Relaxed structures from a DFT study of MoO2(acac)2 adsorbed on Mo(111)

They can include metastable forms and reference structures, such as a clean host or a free molecule. Learned potentials proposed many of the starting structures, and made any amorphous part.

A slab (C10H14Mo109O6), relaxed in rev-vdW-DF2 with the first 54 atoms held:
139
Lattice="13.3588 0 0 -6.6794 11.5691 0 0 0 30" pbc="T T F"
Mo 0 2.571 6
Mo 4.453 2.571 6
Mo 8.906 2.571 6
Mo -2.226 6.427 6
Mo 2.227 6.427 6
Mo 6.679 6.427 6
Mo -4.453 10.284 6
Mo 0 10.284 6
Mo 4.453 10.284 6
Mo 2.227 1.286 6.909
Mo 6.679 1.286 6.909
Mo 11.132 1.286 6.909
Mo 0 5.142 6.909
Mo 4.453 5.142 6.909
Mo 8.906 5.142 6.909
Mo -2.226 8.998 6.909
Mo 2.226 8.998 6.909
Mo 6.679 8.998 6.909
Mo 0 0 7.818
Mo 4.453 0 7.818
Mo 8.906 0 7.818
Mo -2.227 3.856 7.818
Mo 2.226 3.856 7.818
Mo 6.679 3.856 7.818
Mo -4.453 7.713 7.818
Mo 0 7.713 7.818
Mo 4.453 7.713 7.818
Mo 0 2.571 8.727
Mo 4.453 2.571 8.727
Mo 8.906 2.571 8.727
Mo -2.226 6.427 8.727
Mo 2.227 6.427 8.727
Mo 6.679 6.427 8.727
Mo -4.453 10.284 8.727
Mo 0 10.284 8.727
Mo 4.453 10.284 8.727
Mo 2.227 1.286 9.636
Mo 6.679 1.286 9.636
Mo 11.132 1.286 9.636
Mo 0 5.142 9.636
Mo 4.453 5.142 9.636
Mo 8.906 5.142 9.636
Mo -2.226 8.998 9.636
Mo 2.226 8.998 9.636
Mo 6.679 8.998 9.636
Mo 0 0 10.545
Mo 4.453 0 10.545
Mo 8.906 0 10.545
Mo -2.227 3.856 10.545
Mo 2.226 3.856 10.545
Mo 6.679 3.856 10.545
Mo -4.453 7.713 10.545
Mo 0 7.713 10.545
Mo 4.453 7.713 10.545
Mo -0.003 2.578 11.464
Mo 4.453 2.568 11.474
Mo 8.91 2.57 11.469
Mo -2.228 6.429 11.461
Mo 2.228 6.431 11.47
Mo 6.671 6.435 11.462
Mo -4.446 10.281 11.467
Mo 0 10.278 11.474
Mo 4.448 10.273 11.458
Mo 6.684 9.007 12.347
Mo 2.24 1.284 12.399
Mo 6.682 1.281 12.412
Mo 11.134 1.291 12.389
Mo -0.003 5.144 12.382
Mo 4.445 5.128 12.361
Mo 8.901 5.143 12.374
Mo -2.226 9 12.402
Mo 2.23 8.995 12.381
Mo -6.67 11.558 13.237
Mo 2.229 3.858 13.3
Mo 6.671 3.86 13.284
Mo 11.122 3.865 13.289
Mo 0.016 7.733 13.298
Mo 4.446 7.719 13.31
Mo 8.886 7.732 13.288
Mo 2.229 11.546 13.279
Mo -2.206 11.554 13.317
Mo 6.673 6.427 14.14
Mo 0.024 2.542 14.245
Mo 8.88 2.533 14.244
Mo 2.23 6.436 14.225
Mo -2.24 6.459 14.238
Mo 4.452 10.303 14.17
Mo 4.494 2.599 14.264
Mo -4.48 10.283 14.253
Mo 0.071 10.286 14.267
Mo 2.256 1.277 15.013
Mo 11.145 1.306 15.006
Mo -0.019 5.143 15.007
Mo 8.893 5.16 15.002
Mo -2.234 8.986 15.042
Mo 6.71 1.278 15.053
Mo 4.423 5.123 15.058
Mo 6.669 9.031 15.056
Mo 2.24 9.002 15.16
Mo 2.153 3.818 15.745
Mo -2.219 3.867 15.729
Mo -2.205 11.546 15.745
Mo 6.739 3.936 15.84
Mo -0.112 7.64 15.798
Mo 4.516 7.675 15.849
Mo -0.022 0.066 15.881
Mo 9.015 0.06 15.938
Mo 8.847 7.651 15.854
O 4.733 5.92 17.034
O 6.12 8.442 17.047
Mo 4.554 10.119 17.152
O 2.913 8.66 17.281
C 5.981 5.415 17.444
H 1.049 6.765 17.385
H -4.32 8.961 17.547
H 5.823 3.169 17.567
C 7.187 7.698 17.561
O 6.082 11.234 17.618
O 3.064 11.267 17.643
C 7.051 6.312 17.775
H 0.31 8.448 17.796
C 0.983 7.611 18.149
C 5.862 4.123 18.214
C 8.24 8.521 18.245
H 7.876 5.856 18.327
C 2.325 8.173 18.375
H 4.898 4.07 18.744
H 7.789 9.427 18.68
H 6.688 3.974 18.923
H -4.582 7.949 19.014
H 0.526 7.189 19.052
O 4.794 9.586 19.176
C 2.92 8.182 19.626
C 4.127 8.826 19.961
H 2.391 7.66 20.422
H 5.684 8.14 21.252
C 4.714 8.657 21.335
H 4.914 9.646 21.774
H 4.061 8.081 22.001
